Simulation summary

Within DFT (PBEsol), an NbOI2-type monolayer of NbOBr2 (at +2% strain along the metal-oxygen chain axis with the other axis held, relaxed from a polar start) (remark: not checked against measurements) is found to have a lattice parameter along the metal-oxygen chain axis of 3.941 angstrom, a unit-cell length along the halogen-bridged direction of 6.966 angstrom, a thickness d (outermost atomic plane to outermost atomic plane) of 4.15 angstrom, a metal–metal dimerization (long minus short M–M distance across the halogen bridges) of 0.964 angstrom, an in-plane polarization P_2D of 186 pC/m and an effective charge from the dipole moment per metal atom divided by its polar displacement of 9.4 e.